DFT results

## intermetallic Mn4Co5Ga (P4/mmm, #123)
r2SCAN meta-GGA results
bulk modulus: 191 GPa

## intermetallic Mg2TaIr3 (P-3m1, #164)
r2SCAN meta-GGA results
net magnetic moment: 0.00 μB/atom